DFT-PBEsol run on Ca₂InBi₅ [I4/mmm] finished: electronic density of states near the Fermi level (within about 0.2 eV) = 0.522 states/eV per atom
HSE12s run on GaCu₂Ag [P4/mmm] finished: electronic density of states near the Fermi level (within about 0.2 eV) = 0.226 states/eV per atom, mean magnitude of the group velocity on the Fermi surface = 13.59 10⁵ m/s, elastic stiffness coefficient c11 = 142.8 GPa, elastic stiffness coefficient c12 = 61.14 GPa, elastic stiffness coefficient c13 = 103.0 GPa, elastic stiffness coefficient c33 = 101.1 GPa